Simulation summary

A15 AlMo₃; LDA; volume 14.6 Å^3/atom